Crystal & System & Theory & Remark & Result \\
\hline
reaction chain-C6* → CCCCC* + C* on Al/Ni-terminated NiAl(110) & chain-C6: a chain of bare carbon atoms & optB88-vdW//rev-vdW-DF2 & not checked against measurements & Δ_rE for separately adsorbed species 0.10 eV \\
step H₂* + Br* → HBr* + H* on the (321) facet of Mo & - & rev-vdW-DF2 & not checked against measurements & Δ_rE for separately adsorbed species 1.64 eV \\
2×1-reconstructed Si(100) with both atoms of each dimer terminated by one Cl apiece & reaction Cl* + Ge2H6 → H* + GeH2(GeH3)Cl, 1.18 nm² of surface per supercell & rev-vdW-DF2//r2SCAN+rVV10 & not checked against measurements & reaction energy before product desorption, relative to the separated reactants 0.14 eV; E(separated products) − E(separated reactants) 0.21 eV; desorption energy of the gaseous by-product 0.07 eV \\
reaction RuCp2* → Ru(cyclo[CCHCHCHCH])(Cp)* + H* on Al-terminated RuAl(100) & - & r2SCAN+rVV10//rev-vdW-DF2 & this method puts whole depositions too far uphill & Δ_rE for separately adsorbed species -1.16 eV \\
surface reaction SiBr₃I(ads) → SiBr₂I(ads) + Br(ads) on C49-TiSi₂(021) with Si termination (lattice parameters a < c < b) & - & rev-vdW-DF2 & not checked against measurements; the surface itself rearranges; a bond is so stretched that an adsorbate may be little more than its pieces & Δ_rE for separately adsorbed species -1.59 eV \\
hydroxylated monoclinic HfO2(-111), with 2.3 terminal OH and 2.3 bridging OH per nm² & reaction O-H* + O-HfBr3* → (O)2HfBr2* + HBr (later ligand exchange; following O-H* + HfBr4 → O-HfBr3* + HBr; the grafted Hf is bonded to two O and one OH of the surface), 1.31 nm² cell & r2SCAN+rVV10 & not checked against measurements & energy change of reaction to the separated products at the most favorable site identified 1.91 eV \\
methylated amorphous SiO2 (a model of SiOCH), with 2.8 Si-CH3 and 1.4 OH per nm², carrying the product of O-H* + Ru(PhEt)(Et-chd) → O-Ru(PhEt)(Et-chd·H)* & reaction Ru(PhEt)(Et-chd·H)* + H2 → Ru(Et-chd·H)(H2)* + PhEt (with further changes of bonds), 1.45 nm² cell & rev-vdW-DF2//r2SCAN+rVV10 & not checked against measurements; a structure isn't fully relaxed; one patch of a glass that a learned potential made; other bonds change too; the slab may have a lower form & reaction energy before product desorption, relative to the separated reactants -0.06 eV; E(separated products) − E(separated reactants) 0.43 eV; desorption energy of the gaseous by-product 0.49 eV \\
CHNH* → HCN* + H* on the Si-terminated Mo₅Si₃(110) surface & - & optB88-vdW//rev-vdW-DF2 & not checked against measurements & Δ_rE for separately adsorbed species 0.16 eV \\